Simulation summary

gaseous V(NMe2)4⁻, triplet, anion of: tetrakis(dimethylamido)vanadium; ωB97X-D3(BJ); V-N distance (center to ligand): 1.966 Å; smallest N-V-N angle: 105 degrees; largest N-V-N angle: 119 degrees